We ran r2SCAN+rVV10 on the reaction Si-CH3 + HCl → Si-Cl + CH4 of one molecule with one Si-CH3 bond in low-k organosilicate glass (SiCOH) with a 2:3 CH3:Si ratio (Si<sub>27</sub>C<sub>18</sub>O<sub>45</sub>H<sub>54</sub> supercell) (at the transition state for a single 1.83 Å bond selected for its low TS energy, attacked Si coordinated by 3 O and 1 C, leaving C by 3 H and 1 Si at 111°, 111° and 111° to that bond) (remark: the glass is a bond-switching model) and found that its imaginary frequency ν‡ with the rest of the glass network frozen is 213 cm⁻¹, its distance of the departing carbon atom from the attacked silicon atom is 2.19 angstrom, its distance of the molecule's chlorine atom from the attacked silicon atom is 2.65 angstrom, its Cl–H distance (Cl from the molecule, H the transferred atom) is 1.88 angstrom and its distance of the transferred hydrogen atom from the leaving carbon atom is 1.19 angstrom.